According to PBE, NiCeBN in P4/nmm, tetragonal has a density of 7.64 g/cc, an energy relative to competing phases of -22 meV/atom, a cohesive energy of the solid of 6.17 eV/atom and an electronic density of states at the Fermi level N(EF) of 1.14 per eV per atom.

According to r²SCAN+rVV10, Rb3Ca2MgBi3 in Cmme has a density of 4.59 g/cc, an energy relative to competing phases of 6 meV/atom and a cohesive energy of the solid of 2.61 eV/atom.